Simulation summary

formula; system; method; remark; ionisation potential shift relative to the clean slab (measured from the bulk valence band maximum, averaged over the two faces) [eV]
substrate-free ZrO2 film with a thickness of 8 cation layers, cut parallel to the (101) plane of the polar Pca21 crystal; polar axis c, at +3% biaxial strain, with 1 × (OH⁻ added on the positive face and H⁺ added on the negative face) per 39 Å² cell; one-shot HSE06 on r2SCAN+rVV10 orbitals and geometries; "not checked against measurements; sensitive to the arrangement of H"; 0.36
vacuum-separated Hf0.5Zr0.5O2 (010) slab containing 6 cation layers and constructed from the monoclinic structure (space group P21/c); Hf and Zr in alternate planes, with 1 H2O taken up on each face per 27 Å² cell; one-shot HSE06 on r2SCAN+rVV10 orbitals and geometries; "not checked against measurements; sensitive to the arrangement of H"; -1.18